Simulation summary

According to HISS, interstitial C in α-Al2O3 (R-3c) (net spin 1 μB at charge -1 and 0 μB at charge -2) (remark: this method missed its lab check) has a transition level above valence band (-1/-2) of 6.14 eV and a transition level below conduction band (-1/-2) of 3.31 eV.